{"formula": "Cu₃AgZn₂Si₂Te₈", "sg": "C2, No. 5", "xc": "HSE06", "calculated E_g [eV]": 1.07}